Computed values

When Si7C (space group P-43m) is calculated with GFN1-xTB (tight binding), the density of states within about 0.4 eV of the Fermi level is 0.299 states/eV per atom, the highest zone-centre vibration of the computed cell is 466.2 cm⁻¹ and the energy of mixing from C and Si in the Fd-3m structure is 172.4 meV/atom.